We ran r²SCAN+rVV10 on the ligand transfer F* + HI → I* + HF, which hands I to a top Al atom (originally bonded to 2 O and 2 F) on a-Al2O3 with 7.2 F/nm² (1.11 nm² surface cell) (remark: one patch of a glass that a learned potential made; the surface is metastable, as it has a lower form) and found that its iodine-aluminum distance in the transition-state geometry, for the bond that forms is 2.84 angstrom, its hydrogen-fluorine distance in the transition-state geometry, for the bond that forms is 1.29 angstrom, its H-I separation at the saddle point (bond broken in the reaction) is 1.80 angstrom, its F-Al separation at the saddle point (bond broken in the reaction) is 1.78 angstrom and its ν_imag of the transition state (lower bound) is 403 1/cm.
When hexagonal molybdenum disilicide (MoSi2) (P6222) (C40 crystal, stretched in the [0001] direction, cell otherwise free to relax) is calculated with r²SCAN (remark: this method missed its lab check; treated as a metal, though r2SCAN gives it a small gap; in r2SCAN an instability sets in before the peak), the ideal tensile strength (first maximum of the true stress) is 36.5 GPa and the ideal strength to Young's modulus ratio is 0.095.
We ran ωB97M-V with measured sublimation enthalpies and rev-vdW-DF2's formation energy of the solid on the reaction Cu(hfac)(vtms)(g) + 2 Al(C2H5)3(g) → CuAl2(s) + vtms(g) + 3/5 CHCCHCCF2(g) + 6 C2H4(g) + 2 CO(g) + 1/2 H2(g) + 24/5 HF(g) (hfac: hexafluoroacetylacetonate, vtms: vinyltrimethylsilane, SiC5H12) (remark: this method missed its lab check) and found that its reaction enthalpy at 298 K is 6.20 eV.
We ran rev-vdW-DF2//r²SCAN+rVV10 on the reaction O-H* + Mn(EtCp)2 → O-Mn(EtCp)* + EtCpH (first ligand exchange) on hydroxylated monoclinic HfO2(-111) surface with terminal and bridging OH densities of 2.3 and 2.3 nm⁻², respectively (1.31 nm² surface cell) (remark: not checked against measurements; the gas's spin state is unsure) and found that its ΔE_rxn from the separated reactants to the separated products is -0.90 eV, its energy of the separated products relative to the separated reactants, at the best site found is -1.02 eV and its reaction energy ΔE, separated reactants → adsorbed products (before desorption) is -1.26 eV.
When a surface Zn atom (bonded to 4 O; 1.3 Å below the adsorbate-free surface's top heavy atom; one of 3 alike) beside intact adsorbed Si2H6 on hydroxylated wz-ZnO(0001) (5.6 μ-OH nm⁻²) (at a coverage of 0.92/nm²) is calculated with HSE06 ΔSCF on r²SCAN+rVV10 geometries (remark: its lab check passed, but had no case like this; the slab has an unscreened polarization field; the slab's own field lowers the top's lines by roughly 0.2 eV against the substrate's; its calibration, in a metal, may not carry over; at best metastable, as a reacted form is lower; a bond of the surface opens), the E_B(Zn 2p3/2) (adsorbate-free surface E_vac = 0, calibrated to one experimental line) is 1024.74 eV.
When V_N in wurtzite indium(III) nitride (defect charge +1, conc. 1E20 cm-3, w/o free-carrier scattering, directional avg.) is calculated with r²SCAN + T-matrix and Boltzmann transport (remark: this method missed its lab check on dopants that give free carriers; the defect's scattering is probably a little low; a lower structure may have been missed; this charge state may not be the stable one), the phonon thermal conductivity k_ph at 300 K for a Casimir length of 20 nm is 9.17 W m-1 K-1, the phonon thermal conductivity k_ph at 300 K for a Casimir length of 100 nm is 17.0 W m-1 K-1 and the phonon thermal conductivity k_ph at 300 K for a Casimir length of 1000 nm is 25.7 W m-1 K-1.
When a Ca-for-Ga substitution in rhombohedral indium gallium zinc oxide (ZnInGaO4) (R3m) (ordered approximant, net defect charge -1 e, 1×10²⁶ defects/m³, e-ph scattering omitted) is calculated with PBEsol (partly with r²SCAN force constants) + T-matrix and Boltzmann transport (remark: the same calculation in r2SCAN missed its lab check on dopants that give free carriers; the defect's scattering is probably a little low; the real, disordered material conducts heat much less well), the lattice thermal conductivity along the c axis at 300 K is 15.4 W m-1 K-1.
We ran LC-ωPBE-D3(BJ)/SMD//B3LYP-D4 with no outer waters and a literature proton hydration energy on the aqueous equilibrium [Sr(C2H3O2)(H2O)8]⁺ ⇌ [Sr(C2H3O2)(OH)(H2O)6] + H2O + H⁺ (ligand, in any protonation state: acetate) (remark: the same calculation in ωB97M-V/SMD missed its lab check; the method's mean absolute error on like measurements is 4.1 log units) and found that its pK_a at 25 °C is 16.9.
We ran LC-ωPBE on a Si dangling bond (backed by two Si and one O) near the interface of HfO2 on Si(001) (0.4 Å into the Si from interface 1, the upper (001) face of Si against HfO2, total charge 0, reaction: Si• + H2 → Si-H + H) (remark: one path at one site in one model; an end point may not be fully relaxed; the same calculation in HSE06 missed its lab check) and found that its ΔE of reaction, isolated reactants to isolated products is 0.81 eV.
When the gas-phase reaction between W(CH3)6 and NH2 yielding W(CH2)(CH3)5 and NH3 by abstraction is calculated with ωB97X-D3(BJ), the d(N–H) of the new bond in the second product is 1.01 angstrom, the N–H Mayer bond order in the second product (new bond) is 1.00 and the net charge on N in the second product from Hirshfeld population analysis is -0.33 e.
We ran PBEsol on HSE06 geometries on Ge on Si's site next to Mg on Si's site in β-Si3N4 (P63/m) (charge -1, spin 1/2, about Cs symmetry, nucleus: Si with 4 N at 1.73 to 1.74 Å, 3.31 Å from the atom with the most spin, mean of 2 alike) and found that its Voronoi spin population of the atom is 0.001 electrons.
When the band of the Ga-O stretch of OH bonded to Ga (mixed with the antisymmetric Ga-O stretch of OH bonded to two Ga; the 3rd highest in wavenumber of 3 such; 2 modes per cell) on hydroxylated (010) surface of β-Ga2O3 with terminal and bridging OH densities of 5.8 and 5.8 nm⁻² respectively (cell area 1.4 nm²) is calculated with r²SCAN+rVV10, the bond length averaged over the stretching bonds is 1.900 angstrom.
We ran rev-vdW-DF2 on HCOOH* dissociation to HCOO* + H* on CH2CHCH2/Mo(321) with 2.7 CH2CHCH2 species/nm² (surface cell area 1.11 nm²) (remark: this method missed its lab check on clean surfaces' barriers) and found that its E_a from the adsorbed reactant is 0.25 eV, its transition-state energy relative to the separately adsorbed products is 1.56 eV and its transition-state destabilisation relative to the clean surface, both energies referenced to the gas (positive = less stable) is -0.22 eV.
When polar orthorhombic (Pca2_1) HfO2, La on 12.5% of cation sites, Si on 6.25% of cation sites, compensating O vacancies on 3.12% of O sites (fully relaxed (zero stress), one Hf26La4Si2O62 SQS realization, single ferroelectric domain, Voigt axes 1 ∥ long lattice vector and 3 ∥ P counted from fluorite) is calculated with HSE (remark: not checked against measurements), the elastic stiffness constant C44 is 49 GPa, the elastic stiffness constant C55 is 46 GPa and the elastic stiffness constant C66 is 88 GPa.
We ran DD-RSH-CAM on a Cu-for-Ti substitution in rhombohedral BTO (R3m) (remark: this charge state isn't settled) and found that its d_min(Cu–O), q = +1 is 1.94 angstrom and its displacement of Cu from the lattice site in charge state +1 is 0.30 angstrom.
We ran r²SCAN+rVV10 on one Ta adatom at the A step of Os(0001), the step with a square microfacet and found that its step-foot site energy referenced to the terrace is -1.653 eV.
When a Ga atom (bonded to 5 O; 3.41 Å from the defect) at an O vacancy with one H 3.2 Å away (charge -1; as H on metal; the missing O was bonded to 3 Ga; the metals nearest to the vacant site are Ga at 1.6 Å, In at 1.8 Å, Ga at 2.1 Å, Ga at 3.1 Å and Ga at 3.4 Å) in indium gallium oxide (amorphous, 1 In per 5 Ga) is calculated with r²SCAN (remark: such values missed their lab check; a learned potential made the glass; metals trap two of the electrons, and in HSE06 such forms are almost never as stable as charge +1), the ⁷¹Ga C_Q is 12.4 MHz and the η_Q is 0.84.
When vanadium diffusion via vacancies in orthorhombic molybdenum mononitride (MoN) (Pnma) (replacing molybdenum, paired with a molybdenum vacancy, with b < c < a) is calculated with PBEsol on r²SCAN geometries (remark: not checked against measurements; the perfect host can distort, which makes this less sure; activation energies built on it missed their lab check), the diffusion barrier along [010] is 2.63 eV, the upper-bound migration barrier for diffusion in the (100) plane is 2.79 eV, the upper bound on the barrier to 3D long-range migration, E_m is 3.26 eV and the peak energy of the highest impurity–vacancy exchange step, measured from the most strongly bound impurity–vacancy pair is 2.44 eV.
We ran GGA-PBEsol on LuCu2 (Imma) (remark: not checked against measurements) and found that its G/A (ballistic) across (111) is 0.696 ×10¹⁵ S/m² and its orientation-averaged ballistic conductance per unit area is 0.626 ×10¹⁵ S/m².
When the decomposition of AlH(CH3)2* to Al(CH3)2* + H* over Al/Rh-terminated RhAl(110) in the presence of preadsorbed atomic chlorine (5.9 atoms/nm²) (surface cell area 1.01 nm²) is calculated with rev-vdW-DF2 (remark: this method missed its lab check on clean surfaces' barriers; a bond is so stretched that an adsorbate may be little more than its pieces; the layer rearranges into a higher form than its reference, and a lower one may exist; it may split as it lands), the E_a from the adsorbed reactant is 0.06 eV.
We ran r²SCAN+rVV10//rev-vdW-DF2 on CH3C(CH3)NCHCH2(ads) → CH3C(CH3)NCHCH(ads) + H(ads) on Al-terminated Ni2Al3(10-11) (remark: not checked against measurements) and found that its energy change of the surface reaction, each species adsorbed on its own is 0.34 eV.
When an O atom (bonded to 4 In; 3.00 Å from the defect) at interstitial H (charge +1; as a hydroxyl; nearest metals In at 2.6 Å, In at 2.6 Å, Ga at 2.6 Å, Ga at 2.7 Å and In at 3.0 Å) in amorphous In-Ga-Zn-O (In:Ga:Zn = 3:2:1) is calculated with LAK on r²SCAN geometries (remark: such values missed their lab check; a learned potential made the glass), the nuclear quadrupole coupling constant C_Q of ¹⁷O is 0.98 MHz.
We ran ωB97M-V/SMD//B3LYP-D4 on the third intermediate in the aqueous cleavage of the Si-N bond of Si(NH2)F2-N(SiH3)2 (a cluster model of silicon nitride) by HO2⁻ (keeping its O-O bond) (3 further explicit waters, etchant at 1 mol/L, associative path; at this point: adduct) and found that its Wiberg bond order between the central Si and the leaving N is 0.62, its IAO atomic charge at the Si centre is 1.84 e and its net atomic charge of the leaving N from IAO population analysis is -1.33 e.
When cubic ZnS (F-43m) with Al on 6.25% of the Zn sites (1.6×10²¹ cm⁻³) (periodic array of neutral dopants, at the undoped r2SCAN lattice, no spin-orbit coupling) is calculated with HSE06 on r²SCAN geometries (remark: not checked against measurements), the height of the Fermi level above the conduction band bottom for rigid-band doping of the pure crystal to the same free-electron density is 1.219 eV and the DOS at the Fermi level in the rigid-band approximation (undoped host, same electron density) is 6.5e+21 per eV per cm³.